Simulation summary

When ZrMnAu4 [C2/m] is calculated with r2SCAN, the heat of formation is -0.48 eV/atom. We ran rVV10 on trigonal In4Sb2S3 [P-3m1] and found that its heat of formation is -0.28 eV/atom. We ran PET-MAD-S 1.6 (machine-learned potential) on Cs2Na2HgAs2 [R-3m] and found that its heat of formation is -0.48 eV/atom. When orthorhombic Sc3CuGaAl2Ge2 [Amm2] is calculated with HSE06 (remark: doubtful: it includes the strain energy of another functional's geometry), the heat of formation is -0.68 eV/atom. When cubic HfIrCuAl [F-43m] is calculated with r2SCAN+SOC, the heat of formation is -0.71 eV/atom. We ran PET-OMat-S (machine-learned potential) on orthorhombic KNa2CaH5 [Immm] and found that its heat of formation is -0.25 eV/atom. When Mg6GaSn [P4/mmm] is calculated with SevenNet-l3i5 (machine-learned potential), the heat of formation is -0.10 eV/atom. When hexagonal Ta2VN3 [P-62c] is calculated with OFR2, the heat of formation is -1.31 eV/atom. When rhombohedral CsBaN3O6 [R3] is calculated with r2SCAN, the heat of formation is -1.08 eV/atom. When triclinic ordered MnAs2.5P1.5 [P1] is calculated with r2SCAN, the heat of formation is -0.12 eV/atom. When monoclinic Ga2AlNAs2 [Cm] is calculated with PET-OMat-S (machine-learned potential), the heat of formation is -0.35 eV/atom. We ran AM05 on Pb5Sn2S5Se2 [R3m] and found that its heat of formation is -0.48 eV/atom. We ran r2SCAN on Ga5N2PAs2 [Cm] and found that its heat of formation is -0.31 eV/atom. We ran LDA on TiNiC [P-62m] (remark: doubtful: it includes the strain energy of another functional's geometry) and found that its heat of formation is -0.48 eV/atom. We ran PBEsol on hexagonal TaPtGa [P63/mmc] and found that its heat of formation is -0.54 eV/atom. We ran SevenNet-0 (machine-learned potential) on SnTaNbS5O [Cm] and found that its heat of formation is -1.00 eV/atom.